solid Pd(C8H12NO4)2 (C8H12NO4 has SMILES CCC(=N)C(C(=O)OC)=C([O-])OC), P21/c molecular crystal with 4 formula units in the primitive unit cell
functional: rev-vdW-DF2
mean Pd-O bond length: 2.009 Å
mean Pd-N bond length: 1.962 Å
shortest intermolecular O-H contact: 1.92 Å
shortest intermolecular C-H contact: 2.64 Å
shortest intermolecular N-H contact: 2.55 Å
shortest intermolecular Pd-C contact: 3.69 Å